First-principles data

When the reaction O-SiMe2(NMe2)* + O3 → O-SiMe(NMe2)(CH2-OOOH)* (oxidant's insertion; following O-H* + SiMe2(NMe2)2 → O-SiMe2(NMe2)* + HNMe2; the grafted Si is bonded to one O of the surface) on hydroxylated (101) surface of α-cristobalite SiO$_2$, 4.9 OH nm⁻², all single silanols (1.63 nm² cell) is calculated with HSE06-D3(BJ)//r²SCAN+rVV10 (remark: not checked against measurements; an electron probably moves on adsorption; one determinant describes ozone poorly; the surface has already gained unpaired spins), the activation barrier from the adsorbed state is 0.82 eV.
When the gas-phase reaction RhCl3 → RhCl2 + Cl is calculated with CCSD(T)//PBE0-D3(BJ) (remark: not checked against measurements; a ground state's spin is unsure; the program warned about an electronic state), the reaction enthalpy at 298 K is 244.5 kJ/mol.